DFT results

HISS run on Si monovacancy in the vicinity of the Si0.75Ge0.25(110)/SiO2 interface with Si0.75Ge0.25 biaxially strained to the Si lattice parameter, 2.6 Å into the Si0.75Ge0.25 from interface 2, at a site bonded to 2 Ge + 2 Si (remark: one site in one model; includes a wider rearrangement of the stack; the same calculation in HSE06 missed its lab check) finished: defect transition level (0/-1) above E_V of Si0.75Ge0.25 = 0.76 eV